Ce on Ti's site in rutile TiO2 (P42/mnm) was studied in DFT (r2SCAN), where its d_min(Ce–O), q = +2 equals 2.07 Å and its Ce displacement from the ideal lattice site, charge state +2 equals 0.56 Å.
Within DFT (r2SCAN), Ce on La's site in hexagonal La2O3 (P-3m1) (remark: this charge state isn't settled) is found to have a d_min(Ce–O), q = -1 of 2.34 Å, a Ce displacement from the ideal lattice site, charge state -1 of 0.07 Å, a d_min(Ce–O), q = -3 of 2.36 Å and a Ce displacement from the ideal lattice site, charge state -3 of 0.15 Å.
Within DFT (r2SCAN), Ce on Zr's site in ZrO2 (P42/nmc) is found to have a d_min(Ce–O), q = +2 of 2.19 Å, a Ce displacement from the ideal lattice site, charge state +2 of 0.04 Å, a d_min(Ce–O), q = -1 of 2.30 Å and a Ce displacement from the ideal lattice site, charge state -1 of 0.01 Å.
A substitutional cerium impurity at the tantalum site (Ce(Ta)) in B-tantalum pentoxide (C2/c, no. 15) was studied in DD-RSH-CAM, where its d_min(Ce–O), q = +1 equals 2.04 Å, its Ce displacement from the ideal lattice site, charge state +1 equals 0.41 Å, its d_min(Ce–O), q = -1 equals 2.03 Å, its Ce displacement from the ideal lattice site, charge state -1 equals 0.13 Å, its d_min(Ce–O), q = -2 equals 2.17 Å and its Ce displacement from the ideal lattice site, charge state -2 equals 0.22 Å.